Q: What does rSCAN give for a sheet of In2ICl (remark: doubtful: it includes the strain energy of another functional's geometry)?
A: The mixing enthalpy ΔH_mix with respect to InI and InCl in the same 2D structure is 39.66 meV per atom.